DFT results

Al4P3As in Amm2, Te substituting for As, under -1.2% of biaxial strain in the (001) plane, 1 in 4 by PBE (remark: doubtful: it includes the strain energy of another functional's geometry) -> substitutional energy 1.3 eV
TiSi2, (001) film, about 11 Å thick, with V for the outermost Ti by LDA -> work function 4.3 eV
Li$_{2}$SbNbO$_{6}$ (11$\bar{2}$0) surface in #148, 5.1 Å thick layer by PBEsol -> surface energy 1.0 J m-2
rutile MoO$_{2}$ in #136, V$_\text{Mo}^{×}$ defect, 24-site supercell by LDA -> density of states within about 0.4 eV of the Fermi energy 0.629 states/eV per atom, spin polarization ratio near the Fermi energy 14.78 %, M$_{tot}$ per cell 5.688 Bohr magnetons, maximum spin magnetic moment on a single atom 1.228 Bohr magnetons
CdNi$_{2}$O$_{4}$ in #141 by CHGNet 0.3.0 (machine-learned potential) -> V/N 12 Å³ per atom
SnSi$_{2}$Ge$_{3}$ in #8, Sb$_\text{Ge}$ defect (site 6 of 6), 1 of 18 replaced by r²SCAN -> lattice parameter along the a axis 13.42 Å, unit-cell edge length b 4.085 Å, c 11.52 Å, average of the 4 shortest interatomic distances from the doping site 2.616 Å, volumetric strain based on volume per atom 1.255 %
ScIn2Y3Al6N12 in P31m by PET-OMAD-S+D3(BJ) (machine-learned potential) -> highest Gamma-point phonon wavenumber of the calculated cell 799.4 cm⁻¹, enthalpy of mixing ΔH$_{mix}$ from the P3m1 end members InYAl$_{2}$N$_{4}$ and ScYAl$_{2}$N$_{4}$ 3.744 meV atom⁻¹
mullite-type Bi$_{2}$Al$_{4}$O$_{9}$ by MACE-MPA-0 (machine-learned potential) -> ΔH$_{f}$ -2.6 eV/atom
Ba2MnO3 in C2/c, Cr substituting for Mn, 1 in 4 by BLYP (remark: not the ground state) -> M$_{tot}$ per cell 19 Bohr magnetons, maximum spin magnetic moment on a single atom 4.195 Bohr magnetons
ZrO$_{2}$ (100) surface in #137, 7.2 Å thick layer by vdW-DF-cx -> E$_{vac}$ − E$_{VBM}$ 6.1 eV
Y$_{2}$ScInN$_{4}$ in #160, V$_\text{Y}^{×}$ defect (site 1 of 2), 32-site supercell by PBEsol (remark: doubtful) -> M$_{tot}$ per cell 0.454 Bohr magnetons, maximum spin magnetic moment on a single atom 0.131 Bohr magnetons
CoNiGeSi in Pmc21, (010) surface, 5.8 Å film by SevenNet-l3i5 (machine-learned potential) -> surface energy 1.6 J m-2
cubic BAs in F-43m, (110) surface, 20.4 Å film by r²SCAN -> surface energy 1.6 J m-2
L12 AgPt$_{3}$ in #221 by r2SCAN+rVV10 (remark: doubtful: it includes the strain energy of another functional's geometry) -> ΔH$_{f}$ 0.0 eV/atom
FePd in #166, Zn$_\text{Pd}$ defect, 1 of 16 replaced by PBE -> lattice parameter along the a axis 2.704 Å, c 13.10 Å, average of the 12 shortest interatomic distances from the doping site 2.678 Å, volumetric strain based on volume per atom -0.507 %
ZnSnCTe in #160 by MACE-MPA-0 (machine-learned potential) -> bulk modulus B$_{0}$ 57 GPa